Computed values

formula; symmetry; case; method; remark; result
an N dangling bond (backed by three Ga) with added F near the interface of Al2SiO5 on GaN(0001); -; 1.2 Å into the GaN from interface 2, the N face, (000-1), of GaN against Al2SiO5; TASK; "one site in one model; one charge is only metastable; a lower structure may be missing; the passivant doesn't stay bonded at the defect; the defect moves or rebonds away from this site; the carrier is trapped on other atoms nearby; its depth differs with its charge; the same calculation in HSE06 missed its lab check"; ε(+1/-1) − E_VBM, GaN -0.10 eV
Mo2C; Pbcn; Zr incorporated on the Mo sublattice; RPBE on r2SCAN geometries; not checked against measurements; heat of solution of zirconium (references: bulk Zr and bulk Mo) -0.79 eV